Simulation summary

r2SCAN gives a Ga atom (bonded to 4 O; 3.68 Å from the defect) at an O vacancy holding one H (charge +1; as H on metal; the missing O was bonded to 2 In, 1 Ga and 1 Zn; nearest metals Ga at 1.6 Å, Zn at 2.0 Å, In at 2.2 Å, In at 2.6 Å and Zn at 3.3 Å) in a-InGaZnO$_{4}$ (cooling rate 3 K/ps) (remark: such values missed their lab check; a learned potential made the glass) a ⁷¹Ga quadrupolar coupling constant C_Q of -18.1 MHz and a η (EFG) of 0.27.